Computed values

We ran MS1 on Ca₆Ir₆AlGa₂ (Immm) (remark: doubtful: it includes the strain energy of another functional's geometry) and found that its E_mix (ref. Ca₂Ir₂Ga and Ca₂Ir₂Al, both Immm) is -0.243 meV per atom.
When a (010)-oriented ordered CdS₀.₇₅Se₀.₂₅ surface (C2/m) (7.7 Å thick layer) is calculated with DFT (LDA) (remark: doubtful: it includes the strain energy of another functional's geometry), the surface formation energy is 0.73 J/m^2.
We ran DFT-r2SCAN on V₄WIr₅ (P4/mmm) and found that its volume is 13.9 Å³ per atom.
We ran MACE-MPA-0+D3(BJ) (machine-learned potential) on a neutral S vacancy defect (VS) (site 1 of 7) in ordered MoS₁.₇₅Te₀.₂₅ (P3m1) (36-atom cell, μi = μi(pure element)) and found that its energy of formation is 3.01 eV.
We ran vdW-DF-cx on Zn substituting for Mg in Mg2PdBi (P4/mmm) (1 in 16) (remark: doubtful: it includes the strain energy of another functional's geometry) and found that its substitutional energy is 0.49 eV.
We ran OFR2 on a substitutional Ge impurity at the Al site (GeAl) in MoRu₃Al₂ (P4/mmm) (sublattice concentration 1/8) (remark: doubtful: it includes the strain energy of another functional's geometry) and found that its substitutional energy is 0.78 eV.
When a substitutional P impurity at the Se site (P_Se) (site 1 of 4) in VSnS₂Se₂ (Pm) (dopant: P, 25%) is calculated with HSE03, the net magnetic moment of the simulation cell (spin only) is 3.113 μB and the largest single-site spin moment (m_max) is 1.813 μB.
When a (101̄0)-oriented YCu₃Ga₂ surface (P6₃/mmc) (10.6 Å thick layer) is calculated with DFT-r2SCAN, the WF is 4.37 eV.